{"compound": "La2Ag4Al5", "space_group": "Fmmm", "method": "r2SCAN", "Fermi-level density of states [per eV per atom]": 0.35}
{"compound": "HfCoP", "space_group": "Pnma", "method": "r2SCAN", "real permittivity ε′ at 633 nm": 5.3, "Im(ε) at 633 nm": 24}
{"compound": "RhPdSn6", "space_group": "C2/m", "method": "r2SCAN", "450 nm reflectance [%]": 63, "550 nm reflectance [%]": 67, "633 nm reflectance [%]": 68, "650 nm reflectance [%]": 68}
{"compound": "Pd3Bi4", "space_group": "C2/m", "method": "r2SCAN", "remark": "metallic, and in good metals electrons carry most of the heat", "K/G": 3.86, "longitudinal acoustic velocity [km/s]": 3.14, "transverse elastic wave velocity vt [km/s]": 1.38, "mean sound velocity vm [km/s]": 1.55, "θD [K]": 161, "minimum lattice thermal conductivity [W m⁻¹ K⁻¹]": 0.40}
{"compound": "Ra2UF8", "space_group": "C2/m", "method": "r2SCAN+U shifted to the HSE06 gap", "refractive index n (λ → ∞)": 1.60, "electronic dielectric constant": 2.57, "optical constant n at 589 nm": 1.61, "birefringence Δn at long wavelengths": 0.009, "birefringence Δn at 589 nm": 0.009, "V-number": 80}
{"compound": "Mg3IrCu", "space_group": "Cmcm", "method": "r2SCAN", "V/N [A^3/atom]": 16.2}
{"compound": "CoIrSb2", "space_group": "P-3m1", "method": "r2SCAN", "400–700 nm absorption cross section per volume of a sphere in water in the small-particle limit [μm²/μm³]": 18, "700–1350 nm absorption cross section per volume of a sphere in water in the small-particle limit [μm²/μm³]": 6.6}
{"compound": "YMg2Ag2", "space_group": "I4/mmm", "method": "r2SCAN", "color coordinate L*": 84, "CIELAB a* (+ red, − green)": -1, "CIELAB yellow-blue coordinate b*": 3, "CIELAB chroma C*": 3}